transition-state theory on PBEsol gives a single W adatom on Ru(0001) with 0.25 ML Sn substituted into the top layer (remark: not checked against measurements; the added element's arrangement is assumed) a Γ<sub>hop</sub> per path in the easiest direction at 25 °C of 3.5e-21 s⁻¹, a Γ<sub>hop</sub> per path in the easiest direction at 100 °C of 1.5e-14 s⁻¹, a Γ<sub>hop</sub> per path in the easiest direction at 250 °C of 5e-07 s⁻¹ and a Γ<sub>hop</sub> per path in the easiest direction at 400 °C of 0.0076 s⁻¹.
transition-state theory on rev-vdW-DF2 with r²SCAN+rVV10's prefactor gives a lone cobalt adatom on the graphene surface (remark: the same calculation in r2SCAN+rVV10 missed its lab check on barriers; functionals disagree on its spin) a Γ<sub>hop</sub> per path in the easiest direction at 25 °C of 660000 s⁻¹, a Γ<sub>hop</sub> per path in the easiest direction at 100 °C of 1.5e+07 s⁻¹, a Γ<sub>hop</sub> per path in the easiest direction at 250 °C of 5.5e+08 s⁻¹ and a Γ<sub>hop</sub> per path in the easiest direction at 400 °C of 4e+09 s⁻¹.
transition-state theory on rev-vdW-DF2 gives an isolated Si adatom on clean β-Mo<sub>2</sub>N(001) (remark: the same calculation in r2SCAN+rVV10 missed its lab check on barriers) a Γ<sub>hop</sub> per path in the easiest direction at 25 °C of 3.6e-12 s⁻¹, a Γ<sub>hop</sub> per path in the easiest direction at 100 °C of 2.7e-07 s⁻¹, a Γ<sub>hop</sub> per path in the easiest direction at 250 °C of 0.10 s⁻¹ and a Γ<sub>hop</sub> per path in the easiest direction at 400 °C of 120 s⁻¹.
transition-state theory on r²SCAN+rVV10 with RPBE's prefactor predicts that a single Co adatom on Ni(111) under 1.5% of biaxial compression (remark: not checked against measurements; only a scale, as the barrier is under 3 kT) has a Γ<sub>hop</sub> per path in the easiest direction at 25 °C of 2.1e+11 s⁻¹, a Γ<sub>hop</sub> per path in the easiest direction at 100 °C of 3.5e+11 s⁻¹, a Γ<sub>hop</sub> per path in the easiest direction at 250 °C of 6e+11 s⁻¹ and a Γ<sub>hop</sub> per path in the easiest direction at 400 °C of 8.2e+11 s⁻¹.
transition-state theory on RPBE with r²SCAN+rVV10's prefactor gives an isolated Cu adatom on a pseudomorphic Nb monolayer on Mo(110) (remark: not checked against measurements; the added element's arrangement is assumed) a Γ<sub>hop</sub> per path in the easiest direction at 25 °C of 2.6e+08 s⁻¹, a Γ<sub>hop</sub> per path in the easiest direction at 100 °C of 1.4e+09 s⁻¹, a Γ<sub>hop</sub> per path in the easiest direction at 250 °C of 1e+10 s⁻¹ and a Γ<sub>hop</sub> per path in the easiest direction at 400 °C of 2.9e+10 s⁻¹.
transition-state theory on PBEsol with r²SCAN+rVV10's prefactor predicts that a single Ru adatom on Ir(111) under 3% of biaxial tension (remark: not checked against measurements; functionals disagree on its spin) has a Γ<sub>hop</sub> per path in the easiest direction at 25 °C of 24 s⁻¹, a Γ<sub>hop</sub> per path in the easiest direction at 100 °C of 4200 s⁻¹, a Γ<sub>hop</sub> per path in the easiest direction at 250 °C of 1.5e+06 s⁻¹ and a Γ<sub>hop</sub> per path in the easiest direction at 400 °C of 4e+07 s⁻¹.
transition-state theory on PBEsol predicts that one Rh adatom on Rh(111) with substitutional Si at x = 0.25 in the first atomic layer (remark: not checked against measurements; the added element's arrangement is assumed) has a Γ<sub>hop</sub> per path in the easiest direction at 25 °C of 1.6e-07 s⁻¹, a Γ<sub>hop</sub> per path in the easiest direction at 100 °C of 0.0012 s⁻¹, a Γ<sub>hop</sub> per path in the easiest direction at 250 °C of 31 s⁻¹ and a Γ<sub>hop</sub> per path in the easiest direction at 400 °C of 8600 s⁻¹.
transition-state theory on r²SCAN+rVV10 predicts that a single Au adatom on monolayer MoS2 (remark: this method missed its lab check on barriers; the prefactor is assumed, and may be tenfold off; only a scale, as the barrier is under 3 kT) has a Γ<sub>hop</sub> per path in the easiest direction at 100 °C of 6.9e+11 s⁻¹, a Γ<sub>hop</sub> per path in the easiest direction at 250 °C of 1.9e+12 s⁻¹ and a Γ<sub>hop</sub> per path in the easiest direction at 400 °C of 3.7e+12 s⁻¹.
transition-state theory on r²SCAN+rVV10 with PBEsol's prefactor predicts that Ir/Ti(0001) (single adatom, 3% biaxial tensile strain) (remark: not checked against measurements) has a Γ<sub>hop</sub> per path in the easiest direction at 25 °C of 1.1e+09 s⁻¹, a Γ<sub>hop</sub> per path in the easiest direction at 100 °C of 5.2e+09 s⁻¹, a Γ<sub>hop</sub> per path in the easiest direction at 250 °C of 3e+10 s⁻¹ and a Γ<sub>hop</sub> per path in the easiest direction at 400 °C of 8e+10 s⁻¹.
transition-state theory on PBEsol with r²SCAN+rVV10's prefactor gives a single Au adatom on Au(111) under 3% biaxial compressive strain (remark: not checked against measurements) a Γ<sub>hop</sub> per path in the easiest direction at 25 °C of 4.3e+10 s⁻¹.
transition-state theory on RPBE with r²SCAN+rVV10's prefactor gives a single Mo adatom on W(110) under 3% of biaxial compression (remark: not checked against measurements) a Γ<sub>hop</sub> per path in the easiest direction at 25 °C of 0.39 s⁻¹, a Γ<sub>hop</sub> per path in the easiest direction at 100 °C of 140 s⁻¹, a Γ<sub>hop</sub> per path in the easiest direction at 250 °C of 120000 s⁻¹ and a Γ<sub>hop</sub> per path in the easiest direction at 400 °C of 4.8e+06 s⁻¹.
transition-state theory on RPBE with PBEsol's prefactor gives a single Cu atom adsorbed on a pseudomorphic Ni single layer on Cu(100) (remark: not checked against measurements; the added element's arrangement is assumed) a Γ<sub>hop</sub> per path in the easiest direction at 25 °C of 590 s⁻¹, a Γ<sub>hop</sub> per path in the easiest direction at 100 °C of 56000 s⁻¹, a Γ<sub>hop</sub> per path in the easiest direction at 250 °C of 9.9e+06 s⁻¹ and a Γ<sub>hop</sub> per path in the easiest direction at 400 °C of 1.8e+08 s⁻¹.
transition-state theory on HSE06//r²SCAN+rVV10 with r²SCAN+rVV10's prefactor gives the Co monomer on monolayer MoTe<sub>2</sub> (remark: the same calculation in r2SCAN+rVV10 missed its lab check on barriers; the adatom is metastable, as it's lower once it enters or rearranges the surface; assumes that the spin changes freely along the path) a Γ<sub>hop</sub> per path in the easiest direction at 25 °C of 3.4e+11 s⁻¹ and a Γ<sub>hop</sub> per path in the easiest direction at 100 °C of 7.3e+11 s⁻¹.
transition-state theory on r²SCAN+rVV10 gives an isolated Cu atom adsorbed on the basal plane of single-layer 1T-SnS<sub>2</sub> (remark: this method missed its lab check on barriers; may depend on the cell and k-mesh) a Γ<sub>hop</sub> per path in the easiest direction at 25 °C of 54 s⁻¹, a Γ<sub>hop</sub> per path in the easiest direction at 100 °C of 9300 s⁻¹, a Γ<sub>hop</sub> per path in the easiest direction at 250 °C of 3.3e+06 s⁻¹ and a Γ<sub>hop</sub> per path in the easiest direction at 400 °C of 8.6e+07 s⁻¹.
transition-state theory on r²SCAN+rVV10 gives a single Cl adatom on clean NiSi(010) (Pnma setting with b as the shortest axis) (remark: this method missed its lab check on barriers; probably depends on the cell's size; the thin slab distorts; the surface is metastable, as it has a lower form) a Γ<sub>hop</sub> per path in the easiest direction at 25 °C of 32000 s⁻¹, a Γ<sub>hop</sub> per path in the easiest direction at 100 °C of 1.3e+06 s⁻¹, a Γ<sub>hop</sub> per path in the easiest direction at 250 °C of 8.8e+07 s⁻¹ and a Γ<sub>hop</sub> per path in the easiest direction at 400 °C of 9.1e+08 s⁻¹.
transition-state theory on r²SCAN+rVV10 predicts that a single Pt adatom on Pt(110)-(1×2), with missing rows (remark: this method missed its lab check on barriers; the program warned about an electronic state; the slab's magnetism may be an artefact) has a Γ<sub>hop</sub> per path in the easiest direction at 25 °C of 7.9e-08 s⁻¹, a Γ<sub>hop</sub> per path in the easiest direction at 100 °C of 0.00067 s⁻¹, a Γ<sub>hop</sub> per path in the easiest direction at 250 °C of 20 s⁻¹ and a Γ<sub>hop</sub> per path in the easiest direction at 400 °C of 6200 s⁻¹.
transition-state theory on PBEsol predicts that a single Au adatom on bare α-quartz SiO2(0001), closed by siloxane bridges (remark: the same calculation in r2SCAN+rVV10 missed its lab check on barriers; the prefactor is assumed, and may be tenfold off; only a scale, as the barrier is under 3 kT) has a Γ<sub>hop</sub> per path in the easiest direction at 25 °C of 4.4e+12 s⁻¹, a Γ<sub>hop</sub> per path in the easiest direction at 100 °C of 5.9e+12 s⁻¹, a Γ<sub>hop</sub> per path in the easiest direction at 250 °C of 8.9e+12 s⁻¹ and a Γ<sub>hop</sub> per path in the easiest direction at 400 °C of 1.2e+13 s⁻¹.
transition-state theory on r²SCAN+rVV10 with RPBE's prefactor gives Ir/Co(0001) (single adatom, 1.5% biaxial tensile strain) (remark: not checked against measurements; only a scale, as the barrier is under 3 kT) a Γ<sub>hop</sub> per path in the easiest direction at 25 °C of 1.6e+11 s⁻¹, a Γ<sub>hop</sub> per path in the easiest direction at 100 °C of 2.6e+11 s⁻¹, a Γ<sub>hop</sub> per path in the easiest direction at 250 °C of 4.6e+11 s⁻¹ and a Γ<sub>hop</sub> per path in the easiest direction at 400 °C of 6.3e+11 s⁻¹.
transition-state theory on RPBE with rev-vdW-DF2's prefactor gives a single Cr adatom on bare Ti-terminated TiN(111) (remark: the same calculation in r2SCAN+rVV10 missed its lab check on barriers; the program warned about an electronic state; the slab's magnetism may be an artefact) a Γ<sub>hop</sub> per path in the easiest direction at 25 °C of 4.1e+10 s⁻¹ and a Γ<sub>hop</sub> per path in the easiest direction at 100 °C of 9e+10 s⁻¹.
transition-state theory on r²SCAN+rVV10 gives a N adatom on bare AlN(10-10) (remark: this method missed its lab check on barriers; assumes that the spin changes freely along the path) a Γ<sub>hop</sub> per path in the easiest direction at 25 °C of 4.8e-15 s⁻¹, a Γ<sub>hop</sub> per path in the easiest direction at 100 °C of 1.7e-09 s⁻¹, a Γ<sub>hop</sub> per path in the easiest direction at 250 °C of 0.0037 s⁻¹ and a Γ<sub>hop</sub> per path in the easiest direction at 400 °C of 12 s⁻¹.
transition-state theory on PBEsol with r²SCAN+rVV10's prefactor gives the O monomer on monolayer WSe<sub>2</sub> (remark: the same calculation in r2SCAN+rVV10 missed its lab check on barriers; the saddle lies beneath the surface) a Γ<sub>hop</sub> per path in the easiest direction at 25 °C of 1.4e-23 s⁻¹, a Γ<sub>hop</sub> per path in the easiest direction at 100 °C of 2.5e-16 s⁻¹, a Γ<sub>hop</sub> per path in the easiest direction at 250 °C of 4.6e-08 s⁻¹ and a Γ<sub>hop</sub> per path in the easiest direction at 400 °C of 0.0018 s⁻¹.
transition-state theory on r²SCAN+rVV10 with PBEsol's prefactor predicts that a single copper atom on the (100) face of palladium (remark: this method missed its lab check on barriers; the slab's magnetism may be an artefact) has a Γ<sub>hop</sub> per path in the easiest direction at 25 °C of 1.0 s⁻¹, a Γ<sub>hop</sub> per path in the easiest direction at 100 °C of 340 s⁻¹, a Γ<sub>hop</sub> per path in the easiest direction at 250 °C of 260000 s⁻¹ and a Γ<sub>hop</sub> per path in the easiest direction at 400 °C of 1e+07 s⁻¹.
transition-state theory on r²SCAN+rVV10 gives a single Cu adatom on Ta(110) with Ir in a quarter of its top layer (remark: not checked against measurements; the added element's arrangement is assumed) a Γ<sub>hop</sub> per path in the easiest direction at 25 °C of 2600 s⁻¹, a Γ<sub>hop</sub> per path in the easiest direction at 100 °C of 160000 s⁻¹, a Γ<sub>hop</sub> per path in the easiest direction at 250 °C of 1.7e+07 s⁻¹ and a Γ<sub>hop</sub> per path in the easiest direction at 400 °C of 2.3e+08 s⁻¹.
transition-state theory on rev-vdW-DF2 predicts that a single Ni adatom on Si(111), with one H on each top Si atom (remark: the same calculation in r2SCAN+rVV10 missed its lab check on barriers; the adatom is metastable, as it's lower once it enters or rearranges the surface; it lies within the top layers, so is no ordinary adatom; the prefactor is assumed, and may be tenfold off; only a scale, as the barrier is under 3 kT) has a Γ<sub>hop</sub> per path in the easiest direction at 250 °C of 9.9e+11 s⁻¹ and a Γ<sub>hop</sub> per path in the easiest direction at 400 °C of 2.2e+12 s⁻¹.